RPBE ΔSCF on r2SCAN+rVV10 geometries run on uncovered (111) face of iridium, C atom (in C2H6NSi; bonded to 3 H and N; one of 2 alike) of reacted SiH3(NMe2) (split into C2H6NSi (on Ir) and 3 × H (on Ir)), adsorption density 0.98 nm⁻² (remark: not checked against measurements; other products may be lower; the hole is probably overscreened in this small cell; a charge-transfer final state, so the main line may lie higher) finished: core-level C 1s binding-energy shift (relative to C bonded to 3 H and N in gaseous SiH3(NMe2), after adding the adsorbate-free surface's work function) = -0.08 eV
r2SCAN+rVV10 run on freestanding AlN thin film with (110) surfaces and 12 cation layers derived from the Fm-3m rocksalt structure, unpassivated (remark: not checked against measurements) finished: surface energy (mean of both faces) = 3.8 J/m², energy relative to the bulk wurtzite (P63mc) phase = 745.2 meV per cation, energy of the crystal that it was cut from relative to the bulk wurtzite (P63mc) phase = 289.1 meV per cation, magnitude of the difference between its faces' vacuum levels = 0.00 eV
LAK on r2SCAN geometries run on a-InGaO (In:Ga = 1:2), Ga atom (bonded to 5 O; to 4 O without the defect; 2.64 Å from the defect) at interstitial H (charge -1; as a hydroxyl; nearest metals Ga at 2.5 Å, In at 2.6 Å, Ga at 2.6 Å, In at 2.8 Å and Ga at 2.9 Å) (remark: such values missed their lab check; a learned potential made the glass; metals trap two of the electrons, and in HSE06 such forms are almost never as stable as charge +1; includes a lasting rearrangement of the glass; the sign means little, as η is near 1) finished: quadrupole coupling C_Q of ⁷¹Ga = -25.7 MHz
rev-vdW-DF2//r2SCAN+rVV10 run on bare Ru(0001), reaction [C5H14NSi]* + Hf(NMe2)4 → NMe2* + [C5H14NSi]Hf(NMe2)3* (Hf(NMe2)4 = tetrakis(dimethylamido)hafnium) at a full inhibitor layer of (dimethylamino)trimethylsilane (bound by SiMe3(NMe2) → SiC5H14N* + ½ H2; 1.9 per nm²), 1.57 nm² cell (remark: not checked against measurements) finished: reaction energy (from the separated reactants to the adsorbed products) = 0.40 eV